Calculated properties

Compound; Space group; Case; measured; Functional; Remark; Result
tetragonal TaAlCa2O6; I4/m; -; -; DFT-HSE06; -; "electronic dielectric constant 3.82; n 1.95; double refraction 0.022; R (below E_g) 0.104; electronic polarizability 12.8 Å³ per formula unit"
austinite calcium zinc arsenate hydroxide; -; p-type carriers; -; r2SCAN + SOC; -; "thermoelectric power at 300 K and a carrier density of 1e+18 cm⁻³ 705 uV/K; thermoelectric power at 300 K and a carrier density of 1e+19 cm⁻³ 507 uV/K; thermoelectric power at 300 K and a carrier density of 1e+20 cm⁻³ 310 uV/K; thermoelectric power at 300 K and a carrier density of 1e+21 cm⁻³ 118 uV/K"
monoclinic RuCa3O6; P21/c; evaluated at temperature T = 600 K; -; DFT-r2SCAN; -; "phonon frequency below which 50% of the heat is carried for a grain size of 100 nm 75 cm^-1; phonon frequency below which 90% of the heat is carried for a grain size of 100 nm 302 cm^-1"
Zn2Ge2As3P; C2; at 300 K; -; DFT-r2SCAN; -; "lattice thermal conductivity κ_L of an individual 100 nm crystallite along the a axis 7.0 W m-1 K-1; lattice thermal conductivity along the b axis within a single 100 nm grain 7.7 W m-1 K-1; κ_L along c in a single 100 nm grain 7.5 W m-1 K-1"
orthorhombic Ga2Ba3N4; Pnna; -; density = 6.148 g/cm³ (orthorhombic, calculated from X-ray cell); DFT-r2SCAN; -; "ΔE_hull 0.0 meV per atom; cohesive energy of the solid 4.16 eV per atom; ρ_calc 6.16 g cm⁻³"
trigonal SnEuSbO6; P312; -; -; DFT-r2SCAN; -; "Eu c-axis RMS displacement at 298 K 0.066 Å; r.m.s. amplitude of thermal vibration of Eu transverse to the c-axis at T = 298 K 0.075 Å; Sn c-axis RMS displacement at 298 K 0.076 Å; r.m.s. amplitude of thermal vibration of Sn transverse to the c-axis at T = 298 K 0.059 Å; Sb c-axis RMS displacement at 298 K 0.070 Å; r.m.s. amplitude of thermal vibration of Sb transverse to the c-axis at T = 298 K 0.058 Å"
TiSnS4; C2/m; -; -; r2SCAN+rVV10; "has imaginary modes; without LO-TO splitting"; top zone-centre optical mode 359 cm^-1
rhombohedral bismuth indate (BiInO3); R3c; -; -; DFT-r2SCAN; signs depend on the cell's orientation; "piezoelectric constant d15 139 pC/N; piezoelectric constant d22 68.4 pC/N; piezoelectric constant d31 8.1 pC/N; piezoelectric constant d33 11.8 pC/N"
rhombohedral AlZnAsSe; R3m; -; -; DFT-r2SCAN; without LO-TO splitting; top zone-centre optical mode 366 cm^-1
orthorhombic Sn4Cu4Pr3; Immm; -; -; DFT-r2SCAN; -; electron-phonon resistivity at 300 K 26.0 μΩ cm
Co3Ir2; C2/m; -; -; DFT-r2SCAN; -; "zero-point energy correction 29.8 meV per atom; heat capacity per unit mass at constant volume and 298 K 0.211 J/g·K"
orthorhombic SrO3; Aea2; -; -; DFT-r2SCAN; -; computed direct gap E_g^dir 2.88 eV
monoclinic lanthanum diarsenide (LaAs2); P21/c; -; -; r2SCAN+rVV10; -; "average self-force constant of La 118 N/m; average self-force constant of As 112 N/m"
orthorhombic TaZn2N3; Cmc21; -; -; DFT-r2SCAN; -; "√⟨u²⟩ per Cartesian component for Zn at 0 K 0.042 Å; √⟨u²⟩ per Cartesian component for Ta at 0 K 0.028 Å; √⟨u²⟩ per Cartesian component for N at 0 K 0.052 Å"
hexagonal Ga2Ni3Ca; P6/mmm; -; -; DFT-r2SCAN; -; "ω_p (E ∥ a) 2.6 eV; c-axis plasma frequency 7.6 eV"
triclinic ZnAg2CaF8; P-1; evaluated at temperature T = 300 K; -; DFT-r2SCAN; -; "phonon frequency below which 50% of the heat is carried for a grain size of 100 nm 87 cm^-1; phonon frequency below which 90% of the heat is carried for a grain size of 100 nm 315 cm^-1"